Relaxed structures from a DFT study of an ordered monolayer of the sulfonic acid C4H10O3S (R-SO3H → RSO3* + H*, R = butyl, H* on a surface anion) on bare rutile TiO2(110)

They can include metastable forms, forms that only their symmetry keeps from distorting, and reference structures, such as a clean host or a free molecule. Many lattices were held, and may come from another functional. Learned potentials proposed many of the starting structures, and made any amorphous part.

A slab (8 C, 24 H, 32 O, 2 S and 12 Ti atoms), relaxed in rev-vdW-DF2 with the first 18 atoms held:
78
Lattice="4.7614 3.4867 0 -3.8299 5.23 0 0 0 36" pbc="T T F"
H -3.136 5.734 1
H -0.756 7.477 1
H -0.01 4.998 1.433
H 2.371 6.741 1.433
O -1.346 6.812 1.391
O 1.035 8.555 1.391
O -1.915 2.615 2.001
O 0.466 4.358 2.001
Ti 0 0 3.27
Ti 2.381 1.743 3.27
O 0.441 1.895 3.27
Ti -0.725 3.487 3.27
O 2.821 3.639 3.27
O -1.89 5.078 3.27
Ti 1.656 5.23 3.27
O 0.491 6.821 3.27
O -1.915 2.615 4.538
O 0.466 4.358 4.538
O -3.815 5.219 5.315
O -1.423 6.97 5.314
O 0.047 2.458 6.542
O -1.464 4.502 6.547
Ti -2.614 6.096 6.535
O 2.412 4.191 6.563
Ti 0.475 4.349 6.56
O 0.92 6.247 6.567
Ti -0.235 7.839 6.556
Ti -1.898 2.604 6.658
O -3.807 5.245 7.868
O -1.43 6.945 7.883
O -1.878 2.608 8.548
O 0.435 4.343 8.535
Ti 0.009 0.037 9.785
O 2.817 3.632 9.782
Ti 1.612 5.155 9.842
O 0.531 6.834 9.817
Ti -1.393 6.948 9.808
O 0.48 1.9 9.914
Ti -0.689 3.484 9.921
O -1.893 5.081 9.93
O 0.461 4.379 11.078
O 2.841 6.066 11.136
O 4.556 3.487 11.841
O -1.158 7.127 11.918
H 2.351 6.372 11.956
H -0.391 4.589 12.575
S 0.062 7.631 12.635
O 1.01 6.571 12.974
O -1.042 4.529 13.352
H 2.585 3.88 13.899
O -0.06 2.379 14.077
C 3.375 3.157 14.155
S -0.414 3.702 14.54
H 4.268 3.728 14.455
H 1.965 1.727 14.926
H 2.179 6.497 15.111
O 0.63 4.469 15.196
H -0.165 6.531 15.216
C -0.881 7.365 15.205
C -1.824 3.62 15.627
H -2.193 4.653 15.738
C 2.884 2.747 16.608
H 2.246 3.643 16.593
H -0.941 2.022 16.778
H 3.898 3.076 16.908
C -1.39 3.014 16.961
H 1.311 1.454 17.379
H -0.602 3.641 17.415
H 1.414 5.741 17.458
C 2.342 1.752 17.635
H -0.874 6.067 17.672
C 2.201 6.35 17.934
H 1.756 7.343 18.128
H 2.319 2.183 18.649
H 3.059 4.711 19.089
C 2.633 5.714 19.255
H -1.359 2.838 19.756
H 1.784 5.609 19.948

A slab (8 C, 24 H, 32 O, 2 S and 12 Ti atoms), relaxed in rev-vdW-DF2 with the first 18 atoms held:
78
Lattice="-6.2106 3.4867 0 -4.7614 -3.4867 0 0 0 36" pbc="T T F"
H -10.278 0.504 1
H -7.898 2.247 1
H -7.152 -0.232 1.433
H -4.771 1.511 1.433
O -8.488 1.582 1.391
O -6.107 3.325 1.391
O -6.676 -0.872 2.001
O -4.296 0.872 2.001
Ti -2.381 -1.743 3.27
O -4.321 -1.591 3.27
O -9.032 -0.152 3.27
Ti -5.486 0 3.27
Ti 0 0 3.27
O -1.94 0.152 3.27
O -6.651 1.591 3.27
Ti -3.105 1.743 3.27
O -6.676 -0.872 4.538
O -4.296 0.872 4.538
O -8.561 1.727 5.304
O -6.187 3.469 5.305
O -4.721 -1.03 6.547
O -2.337 0.709 6.525
Ti -9.761 0.87 6.531
Ti -6.664 -0.891 6.58
O -8.595 -0.736 6.552
Ti -4.265 0.864 6.57
O -6.212 1.007 6.579
Ti -7.366 2.601 6.578
O -10.95 -0.004 7.86
O -8.587 1.744 7.852
O -6.684 -0.933 8.546
O -4.214 0.871 8.546
Ti -5.49 0.022 9.652
O -6.624 1.557 9.697
O -1.909 0.147 9.841
Ti -8.594 1.701 9.805
Ti -6.177 3.46 9.834
O -4.302 -1.633 9.851
O -9.009 -0.176 9.896
Ti -3.063 1.681 10.013
O -6.606 -0.827 11.103
O -4.317 0.811 11.094
O -8.368 1.812 11.773
O -6.33 3.179 11.86
H -6.203 -0.831 12.049
H -4.448 0.394 12.08
S -1.392 -0.659 12.617
O -2.175 0.511 12.922
O -5.139 -0.28 13.103
H -6.329 1.292 13.753
H -8.072 1.198 14.108
C -7.206 1.875 14.059
S -4.886 -0.766 14.544
O -3.913 -1.843 14.554
H -3.209 0.858 14.916
O -6.175 -1.046 15.157
H -4.835 1.505 15.178
H -1.507 0.032 15.381
C -4.178 0.65 15.389
C -7.054 2.644 15.37
H -6.039 3.061 15.46
H -6.838 0.775 16.454
H -8.452 1.449 16.49
C -7.385 1.723 16.551
C -4.068 0.413 16.896
H -3.47 -0.491 17.093
H -7.159 -1.745 17.267
H -8.721 -0.947 17.287
H -5.069 0.216 17.314
C -3.439 1.618 17.607
C -7.073 2.382 17.893
H -1.399 -0.151 18.009
H -5.999 2.607 17.984
H -7.353 1.73 18.736
C -3.498 1.493 19.128
H -2.976 0.587 19.477
H -4.54 1.43 19.484
H -7.788 -1.127 19.619

A slab (8 C, 24 H, 32 O, 2 S and 12 Ti atoms), relaxed in rev-vdW-DF2 with the first 18 atoms held:
78
Lattice="4.7614 3.4867 0 -3.8299 5.23 0 0 0 36" pbc="T T F"
H -3.136 5.734 1
H -0.756 7.477 1
H -0.01 4.998 1.433
H 2.371 6.741 1.433
O -1.346 6.812 1.391
O 1.035 8.555 1.391
O -1.915 2.615 2.001
O 0.466 4.358 2.001
Ti 0 0 3.27
Ti 2.381 1.743 3.27
O 0.441 1.895 3.27
Ti -0.725 3.487 3.27
O 2.821 3.639 3.27
O -1.89 5.078 3.27
Ti 1.656 5.23 3.27
O 0.491 6.821 3.27
O -1.915 2.615 4.538
O 0.466 4.358 4.538
O -3.811 5.234 5.314
O -1.441 6.965 5.314
O 0.918 6.252 6.537
Ti -0.245 7.843 6.539
O 0.044 2.464 6.573
O 2.413 4.199 6.551
Ti 0.476 4.364 6.557
O -1.462 4.509 6.559
Ti -2.625 6.101 6.553
Ti -1.905 2.611 6.659
O -1.417 6.968 7.879
O 0.939 8.694 7.868
O 0.482 4.421 8.538
O 2.836 6.095 8.552
O 0.432 1.91 9.737
Ti -0.644 3.53 9.835
Ti 4.739 3.513 9.789
O -1.888 5.085 9.848
Ti -1.448 6.97 9.805
O 2.831 3.644 9.895
Ti 1.631 5.238 9.925
O 0.484 6.841 9.947
O 0.505 4.31 11.075
O -1.88 2.642 11.152
O 0.082 0.236 11.85
O 2.062 1.689 11.881
H -2.069 3.228 11.937
H 1.096 4.168 12.614
S -2.509 5.838 12.612
O -1.686 4.679 12.921
O 0.729 6.461 13.383
O 1.559 4.15 13.526
H 0.029 2.093 13.898
C 0.778 1.328 14.152
S 1.311 5.509 14.294
H 1.684 1.832 14.528
H 4.013 3.425 14.761
O 2.555 5.829 14.967
C 0.237 0.279 15.12
H -0.669 4.496 15.061
H -2.926 4.634 15.12
C 0.102 5.106 15.556
H -0.335 6.088 15.81
C 0.123 0.812 16.549
H 1.134 3.466 16.512
H -0.533 1.695 16.562
C 0.694 4.439 16.79
H 1.122 1.142 16.895
H 3.333 2.915 17.202
H 1.519 5.058 17.184
C 4.343 3.238 17.508
H -1.192 3.624 17.471
H 1.162 7.576 17.524
C -0.367 4.237 17.875
H -0.809 5.218 18.134
H 4.268 3.621 18.539
H 0.636 2.595 18.906
C 0.207 3.585 19.133
H 1.01 4.203 19.567
H -0.566 3.448 19.904

A slab (8 C, 26 H, 45 O, 2 S and 18 Ti atoms), relaxed in rev-vdW-DF2 with the first 27 atoms held:
99
Lattice="-8.5913 1.7433 0 1.4492 -6.9734 0 0 0 36" pbc="T T F"
H -6.449 -4.726 1
H -4.068 -2.983 1
H -1.687 -1.239 1
H -3.322 -5.462 1.433
H -0.941 -3.719 1.433
O -4.658 -3.648 1.391
O -2.277 -1.905 1.391
H -7.152 -0.232 1.433
O -8.488 1.582 1.391
O -0.466 -4.358 2.001
O -6.676 -0.872 2.001
O -4.296 0.872 2.001
O -5.202 -5.382 3.27
Ti -1.656 -5.23 3.27
O -2.821 -3.639 3.27
Ti -4.761 -3.487 3.27
Ti 0.725 -3.487 3.27
O -6.701 -3.335 3.27
O -0.441 -1.895 3.27
Ti -2.381 -1.743 3.27
O -4.321 -1.591 3.27
Ti -5.486 0 3.27
Ti 0 0 3.27
O -1.94 0.152 3.27
O -0.466 -4.358 4.538
O -6.676 -0.872 4.538
O -4.296 0.872 4.538
O -7.116 -5.234 5.302
O -4.741 -3.494 5.322
O -2.365 -1.761 5.306
O -0.897 -6.264 6.547
O -7.104 -2.776 6.546
O -4.719 -1.026 6.547
Ti -1.16 -0.881 6.467
Ti -0.455 -4.375 6.573
Ti -5.905 -4.333 6.603
O -2.388 -4.216 6.556
Ti -3.572 -2.644 6.593
O -0.009 -2.471 6.556
Ti -6.654 -0.866 6.566
Ti -4.278 0.86 6.626
O -6.224 1.011 6.554
O -8.576 1.73 7.85
O -4.736 -3.496 7.891
O -2.375 -1.741 7.867
O -0.463 -4.379 8.528
O -6.626 -0.889 8.532
O -2.856 -6.096 8.565
Ti -7.128 -5.229 9.74
Ti -7.835 -1.773 9.663
Ti -2.365 -1.74 9.746
O -6.685 -3.348 9.846
O -0.43 -1.914 9.806
O -1.928 0.17 9.784
O -5.205 -5.401 9.878
O -2.791 -3.621 9.905
O -4.311 -1.607 9.926
Ti -1.684 -5.282 9.96
Ti -4.73 -3.503 10.015
Ti -5.426 0.034 9.956
O -0.414 -4.354 11.113
O -6.71 -0.897 11.11
O -4.28 0.865 11.114
O -0.16 -0.101 11.841
H -0.578 -3.795 11.916
O -4.76 -3.586 11.897
O -2.202 -1.478 11.903
H -7.253 -0.573 11.879
S -0.928 -1.133 12.6
O -0.106 -2.329 12.868
H -4.359 -1.218 13.2
S -4.542 -3.546 13.433
H -6.048 -1.777 13.382
H 0.46 -5.36 13.664
O -3.134 -3.733 13.72
H -1.262 -5.807 13.763
C -5.029 -1.865 13.791
O -5.479 -4.444 14.074
C -0.274 -5.954 14.234
C -1.296 -0.443 14.198
H -2.036 -1.139 14.627
H -0.338 -0.572 14.729
H -6.438 0.066 15.024
H -4.769 0.597 14.959
H 0.231 -3.402 15.327
C -5.008 -1.535 15.28
H -1.517 -3.706 15.421
C -5.451 -0.085 15.496
C -0.29 -5.485 15.697
H -3.995 -1.694 15.696
H -5.682 -2.224 15.819
C -0.544 -3.986 15.85
H 0.683 -5.744 16.154
H -1.057 -6.053 16.254
H -0.531 -3.694 16.913
C -5.524 0.306 16.97
H -4.379 -5.615 17.08
H -6.253 -0.319 17.512
H -4.547 0.184 17.467

A slab (8 C, 26 H, 45 O, 2 S and 18 Ti atoms), relaxed in rev-vdW-DF2 with the first 27 atoms held:
99
Lattice="7.142 5.2301 0 -3.8299 5.23 0 0 0 36" pbc="T T F"
H -3.136 5.734 1
H -0.756 7.477 1
H 1.625 9.221 1
H -0.01 4.998 1.433
H 2.371 6.741 1.433
O -1.346 6.812 1.391
H 4.751 8.485 1.433
O 1.035 8.555 1.391
O 3.415 10.299 1.391
O -1.915 2.615 2.001
O 0.466 4.358 2.001
O 2.846 6.102 2.001
Ti 0 0 3.27
Ti 2.381 1.743 3.27
O 0.441 1.895 3.27
Ti -0.725 3.487 3.27
Ti 4.761 3.487 3.27
O 2.821 3.639 3.27
O -1.89 5.078 3.27
Ti 1.656 5.23 3.27
O 5.202 5.382 3.27
O 0.491 6.821 3.27
Ti 4.037 6.973 3.27
O 2.871 8.565 3.27
O -1.915 2.615 4.538
O 0.466 4.358 4.538
O 2.846 6.102 4.538
O -3.792 5.212 5.31
O -1.422 6.948 5.319
O 0.96 8.693 5.305
O 0.05 2.452 6.527
O 2.423 4.185 6.519
O 4.809 5.932 6.523
Ti 2.157 9.571 6.5
Ti -1.884 2.591 6.587
Ti 0.49 4.338 6.589
O -1.454 4.492 6.576
Ti -2.594 6.093 6.593
Ti 2.876 6.077 6.591
O 0.931 6.237 6.568
Ti -0.246 7.815 6.565
O 3.31 7.977 6.583
O 0.005 0.016 7.866
O -1.432 6.975 7.895
O 0.94 8.716 7.853
O -1.84 2.558 8.529
O 0.512 4.316 8.546
O 2.893 5.999 8.535
O 2.934 8.516 9.703
Ti 0.991 8.669 9.748
O -1.855 5.04 9.846
Ti -3.786 5.197 9.785
Ti 1.692 5.152 9.763
O 0.544 6.778 9.822
O 0.499 1.852 9.939
Ti -0.744 3.401 9.944
O 2.882 3.608 9.938
O 5.217 5.332 9.856
Ti -1.384 6.917 9.92
Ti 4.126 6.964 9.868
O 0.496 4.347 11.131
O 2.827 6.127 11.146
O 5.234 7.809 11.068
H 2.359 6.742 11.758
O 1.335 8.616 11.815
O 3.215 10.214 11.818
O -1.267 6.861 11.893
H 0.653 3.803 11.982
S 2.264 9.423 12.692
O 0.712 2.684 13.101
H 4.086 5.307 13.115
S 2.088 2.168 13.24
H 5.507 6.398 13.235
C 5.092 5.425 13.543
O 2.969 8.58 13.627
H -2.279 5.153 13.669
O 3.034 3.107 13.801
H 0.247 5.332 14.024
C -1.819 5.945 14.279
C -0.462 5.536 14.846
H 1.308 0.996 15.083
H -0.915 3.44 15.093
C 5.083 5.237 15.057
H 4.819 4.195 15.299
H 3.067 5.97 15.303
H -0.044 6.373 15.431
H 4.293 7.23 15.404
H 6.093 5.42 15.465
H 1.525 3.8 15.748
C -0.602 4.289 15.726
C 4.073 6.191 15.703
C 0.695 3.946 16.457
H -1.413 4.45 16.461
H 0.585 3.025 17.053
H 0.985 4.756 17.147
C 4.067 6.074 17.226
H 3.822 5.047 17.545
H 5.054 6.328 17.648
H 3.326 6.752 17.676

A slab (8 C, 26 H, 45 O, 2 S and 18 Ti atoms), relaxed in rev-vdW-DF2 with the first 27 atoms held:
99
Lattice="-8.5913 1.7433 0 1.4492 -6.9734 0 0 0 36" pbc="T T F"
H -6.449 -4.726 1
H -4.068 -2.983 1
H -1.687 -1.239 1
H -3.322 -5.462 1.433
H -0.941 -3.719 1.433
O -4.658 -3.648 1.391
O -2.277 -1.905 1.391
H -7.152 -0.232 1.433
O -8.488 1.582 1.391
O -0.466 -4.358 2.001
O -6.676 -0.872 2.001
O -4.296 0.872 2.001
O -5.202 -5.382 3.27
Ti -1.656 -5.23 3.27
O -2.821 -3.639 3.27
Ti -4.761 -3.487 3.27
Ti 0.725 -3.487 3.27
O -6.701 -3.335 3.27
O -0.441 -1.895 3.27
Ti -2.381 -1.743 3.27
O -4.321 -1.591 3.27
Ti -5.486 0 3.27
Ti 0 0 3.27
O -1.94 0.152 3.27
O -0.466 -4.358 4.538
O -6.676 -0.872 4.538
O -4.296 0.872 4.538
O -7.124 -5.232 5.318
O -4.748 -3.493 5.309
O -2.364 -1.743 5.308
O -2.389 -4.207 6.545
Ti -3.565 -2.63 6.507
O -0.019 -2.47 6.542
O -6.225 1.018 6.544
O -0.897 -6.259 6.551
Ti -5.954 -4.371 6.589
Ti -0.457 -4.368 6.585
O -7.1 -2.77 6.551
O -4.729 -1.029 6.561
Ti -6.664 -0.87 6.592
Ti -1.162 -0.873 6.553
Ti -4.287 0.868 6.604
O -4.731 -3.505 7.861
O -2.36 -1.743 7.863
O -8.573 1.733 7.89
O -2.856 -6.079 8.534
O -0.447 -4.362 8.534
O -6.709 -0.853 8.543
Ti 0.725 -3.503 9.748
O -2.796 -3.619 9.838
Ti -4.761 -3.47 9.786
O -6.681 -3.312 9.838
Ti -2.387 -1.725 9.752
O -4.338 -1.578 9.751
O -5.196 -5.364 9.891
Ti -1.717 -5.279 9.908
O -0.448 -1.882 9.918
Ti -5.452 0.025 9.942
O -1.929 0.162 9.863
Ti -8.583 1.74 9.891
O -0.445 -4.346 11.124
O -6.684 -0.891 11.131
O -4.285 0.847 11.072
O -4.573 -3.283 11.847
O -7.117 -5.085 11.866
H -0.919 -4.001 11.928
O -2.658 -1.75 11.878
H -7.155 -0.585 11.977
S -3.348 -2.872 12.606
O -2.431 -3.961 12.908
O -8.145 -0.132 13.17
S -8.259 1.338 13.246
H -1.959 -0.363 13.51
H -4.136 -0.178 13.623
H 0.601 -4.89 13.695
O -5.686 -4.965 13.858
H -5.651 -1.016 13.982
C -3.891 -2.274 14.193
C -1.148 -0.017 14.163
C -4.597 -0.925 14.294
C 0.175 -5.502 14.51
H -0.901 -5.256 14.532
H -4.511 -3.108 14.561
H -2.948 -2.272 14.766
H -1.104 -0.653 15.064
H -3.222 -5.298 15.354
H -7.684 -1.234 15.437
C 0.81 -5.117 15.848
H -6.694 -3.559 15.807
C -4.501 -0.457 15.756
H -6.195 0.918 15.831
H -3.433 -0.442 16.045
C -5.112 0.916 16.02
C 0.531 -3.66 16.214
H -0.555 -3.484 16.307
H -4.978 -1.213 16.408
H 0.412 -5.782 16.638
H -3.49 -5.75 17.063
H -7.593 -1.643 17.173

A slab (4 C, 14 H, 29 O, 1 S and 12 Ti atoms), relaxed in rev-vdW-DF2 with the first 18 atoms held:
60
Lattice="4.7614 3.4867 0 -3.8299 5.23 0 0 0 36" pbc="T T F"
H -3.136 5.734 1
H -0.756 7.477 1
H -0.01 4.998 1.433
H 2.371 6.741 1.433
O -1.346 6.812 1.391
O 1.035 8.555 1.391
O -1.915 2.615 2.001
O 0.466 4.358 2.001
Ti 0 0 3.27
Ti 2.381 1.743 3.27
O 0.441 1.895 3.27
Ti -0.725 3.487 3.27
O 2.821 3.639 3.27
O -1.89 5.078 3.27
Ti 1.656 5.23 3.27
O 0.491 6.821 3.27
O -1.915 2.615 4.538
O 0.466 4.358 4.538
O -3.801 5.224 5.317
O -1.433 6.957 5.318
O 2.421 4.19 6.531
Ti -2.613 6.094 6.547
Ti -0.233 7.837 6.535
O 0.046 2.451 6.558
Ti -1.895 2.595 6.564
O -1.471 4.496 6.578
O 0.929 6.253 6.553
Ti 0.484 4.354 6.673
O 4.748 3.492 7.885
O -1.408 6.963 7.875
O 0.496 4.373 8.547
O 2.856 6.033 8.529
Ti 0 0.025 9.791
O 0.497 1.899 9.832
Ti -0.769 3.44 9.818
O -1.887 5.041 9.782
Ti -1.391 6.918 9.78
O 0.527 6.826 9.931
O 2.835 3.59 9.95
Ti 1.722 5.241 9.969
O -1.866 2.61 11.055
O 0.457 4.328 11.151
O 0.194 0.216 11.92
H 0.613 3.738 11.944
O -1.487 6.659 11.889
S 1.078 1.176 12.652
O 0.43 2.426 13.03
H -1.43 3.922 13.137
H 0.922 6.837 13.307
H 2.562 4.914 13.384
C -1.967 4.125 14.075
C -2.294 5.611 14.183
C 1.579 6.687 14.18
C 1.994 5.219 14.277
H 1.122 4.554 14.368
H -1.439 6.216 14.528
H 0.68 0.578 14.851
H -1.257 3.884 14.887
H 0.991 6.969 15.077
H 2.64 5.05 15.157

A slab (4 C, 14 H, 29 O, 1 S and 12 Ti atoms), relaxed in rev-vdW-DF2 with the first 18 atoms held:
60
Lattice="-6.2106 3.4867 0 -4.7614 -3.4867 0 0 0 36" pbc="T T F"
H -10.278 0.504 1
H -7.898 2.247 1
H -7.152 -0.232 1.433
H -4.771 1.511 1.433
O -8.488 1.582 1.391
O -6.107 3.325 1.391
O -6.676 -0.872 2.001
O -4.296 0.872 2.001
Ti -2.381 -1.743 3.27
O -4.321 -1.591 3.27
O -9.032 -0.152 3.27
Ti -5.486 0 3.27
Ti 0 0 3.27
O -1.94 0.152 3.27
O -6.651 1.591 3.27
Ti -3.105 1.743 3.27
O -6.676 -0.872 4.538
O -4.296 0.872 4.538
O -8.564 1.73 5.314
O -6.183 3.465 5.314
O -4.722 -1.045 6.545
Ti -6.658 -0.888 6.548
O -2.329 0.705 6.546
Ti -9.752 0.858 6.534
Ti -7.375 2.6 6.547
O -8.596 -0.733 6.57
O -6.221 1.008 6.574
Ti -4.274 0.851 6.689
O -10.953 0.003 7.867
O -8.575 1.729 7.876
O -6.658 -0.902 8.546
O -4.261 0.831 8.559
O -1.933 0.129 9.827
O -6.607 1.57 9.8
Ti -8.57 1.75 9.796
Ti -6.152 3.446 9.768
Ti -7.786 -1.738 9.908
O -4.271 -1.611 9.916
O -9.014 -0.167 9.892
Ti -5.522 -0.076 9.891
O -6.654 -0.898 11.077
O -4.299 0.867 11.195
O -6.34 3.362 11.818
O -8.307 1.846 11.898
H -4.742 1.279 11.971
S -7.207 2.493 12.686
H -2.517 0.705 13.114
O -6.398 1.552 13.436
H -5.021 -1.841 13.677
C -1.815 0.162 13.769
C -5.599 -2.373 14.453
H -2.391 -0.453 14.481
H -7.061 -0.802 14.703
H -4.88 -2.949 15.063
H -4.849 0.227 15.213
C -6.337 -1.354 15.328
C -5.376 -0.361 15.98
H -6.918 -1.885 16.104
H -4.626 -0.879 16.6
H -5.914 0.351 16.625

A slab (4 C, 14 H, 29 O, 1 S and 12 Ti atoms), relaxed in rev-vdW-DF2 with the first 18 atoms held:
60
Lattice="4.7614 3.4867 0 -3.8299 5.23 0 0 0 36" pbc="T T F"
H -3.136 5.734 1
H -0.756 7.477 1
H -0.01 4.998 1.433
H 2.371 6.741 1.433
O -1.346 6.812 1.391
O 1.035 8.555 1.391
O -1.915 2.615 2.001
O 0.466 4.358 2.001
Ti 0 0 3.27
Ti 2.381 1.743 3.27
O 0.441 1.895 3.27
Ti -0.725 3.487 3.27
O 2.821 3.639 3.27
O -1.89 5.078 3.27
Ti 1.656 5.23 3.27
O 0.491 6.821 3.27
O -1.915 2.615 4.538
O 0.466 4.358 4.538
O -3.818 5.219 5.314
O -1.426 6.973 5.314
O 0.038 2.455 6.548
O -1.455 4.512 6.548
Ti -2.62 6.098 6.533
Ti -0.24 7.841 6.546
O 2.419 4.198 6.571
Ti 0.479 4.346 6.554
O 0.91 6.244 6.572
Ti -1.904 2.617 6.687
O -3.793 5.224 7.867
O -1.45 6.966 7.876
O 0.454 4.323 8.546
O -1.899 2.649 8.563
Ti 2.369 1.768 9.788
O 2.849 3.655 9.785
Ti -3.805 5.205 9.775
Ti 1.604 5.196 9.828
O 0.501 6.811 9.804
O 0.448 1.877 9.913
O -1.878 5.089 9.941
Ti -0.661 3.529 9.975
O 0.506 4.371 11.077
O 2.847 6.056 11.194
O 2.547 1.965 11.852
O 0.793 8.553 11.863
H 3.104 5.501 11.965
S 3.481 2.793 12.683
H 1.095 6.275 13.192
O 2.817 3.864 13.403
H -1.176 5.37 13.628
C 0.378 6.843 13.807
C -0.658 5.913 14.437
H 0.931 7.442 14.548
H 0.851 4.424 14.857
H -1.348 3.244 15.039
H -1.422 6.501 14.977
C 0.013 4.911 15.384
C -0.967 3.847 15.879
H 0.45 5.452 16.243
H -1.831 4.302 16.391
H -0.485 3.157 16.588
